First-principles data

optB88-vdW//rev-vdW-DF2 gives IrCl(CO)3(ads) on CO-precovered Ir(111) with a CO areal density of 5.8 × 10^14 cm⁻² (surface cell area 1.03 nm²) (remark: the same calculation in rev-vdW-DF2 missed its lab check on clean surfaces; the layer rearranges into a higher form than its reference, and a lower one may exist; it may split as it lands) an adsorption energy penalty vs. the clean surface (positive = weaker binding) of 0.85 eV.

r2SCAN+rVV10//rev-vdW-DF2 predicts that CH3CH2I adsorbed on Mo(110) precovered with 1.7 PhEt per nm² (1.75 nm² cell, PhEt: ethylbenzene) (remark: the same calculation in rev-vdW-DF2 missed its lab check on clean surfaces; the search may have missed a lower arrangement of the layer; the clean surface's cell may differ in width) has an adsorption energy penalty vs. the clean surface (positive = weaker binding) of 0.16 eV.

HSE06 on r2SCAN geometries gives an In atom (with a share of the trapped electrons; neighbours O at 2.22, 2.26, 2.32 and 2.35 Å; nearest metal Zn at 2.97 Å; 1.72 Å from the defect) at an O vacancy (charge 0; the missing O was bonded to 3 In and 1 Zn; nearest metals In at 1.7 Å, Zn at 1.8 Å, In at 2.1 Å, In at 2.6 Å and Zn at 3.5 Å) in a-InGaZnO (In:Ga:Zn = 2:1:2) (remark: such values missed their lab check, which had only other elements; a learned potential made the glass) a nuclear quadrupole interaction constant C_Q(¹¹⁵In) of -192 MHz and an asymmetry parameter of the nuclear quadrupole interaction of 0.65.

transition-state theory on HSE06-D3(BJ)//r2SCAN+rVV10 gives the etch step (*Ge)(*GeF)2GeF + HF(g) → (*GeF)2GeF2 + *GeH (HF breaking the Ge-Ge back bond) on F-covered Ge(110) with one adatom bound to each topmost Ge (1.36 nm² surface cell) (remark: r2SCAN+rVV10 missed its lab check on barriers) a log₁₀ of the barrier-crossing rate (s⁻¹ per free site) from the gas phase at 25 °C and 1 Torr of -17.3, a log₁₀ of the barrier-crossing rate (s⁻¹ per free site) from the gas phase at 250 °C and 1 Torr of -8.5, a log₁₀ of the barrier-crossing rate (s⁻¹ per free site) from the gas phase at 600 °C and 1 Torr of -3.7, a log10 of the rate constant in s⁻¹ for passage from the adsorbed state through the TS at 25 °C of -11.5 and a log10 of the rate constant in s⁻¹ for passage from the adsorbed state through the TS at 250 °C of -1.0.

PBEsol on r2SCAN geometries predicts that vanadium diffusion via vacancies in MoC (P-6m2, No. 187) (on the Mo sublattice, in a pair with one Mo vacancy) (remark: not checked against measurements) has a binding energy of the solute–vacancy pair (positive values mean binding) of 0.10 eV.

rev-vdW-DF2 gives surface-bound CHCHN on aluminum-terminated NiAl(100) a net Bader charge of the adsorbate of -2.37 e, an adsorbate-induced work function change, one adsorbate per 1.0 nm² of -0.12 eV and an ω_max of the adsorbate (harmonic) of 2993 cm-1.

HSE06 hybrid DFT gives Si on Se's site in MgZn3Se4 (P-43m) (an ordered alloy) (remark: a charge may not be stable; the host's gap may be too narrow) a (-1/-2) level relative to the valence band maximum of 2.53 eV and a (-1/-2) level's depth below the conduction band minimum of 0.11 eV.

rev-vdW-DF2 gives SiH2I2(a) → SiHI2(a) + H(a) on Si-terminated NbSi2(10-12) predosed to a coverage of 6.5 Br atoms/nm² (surface cell area 1.53 nm²) (remark: not checked against measurements; the surface itself rearranges; the layer rearranges into a higher form than its reference, and a lower one may exist) a reaction energy with each species adsorbed separately of 0.20 eV.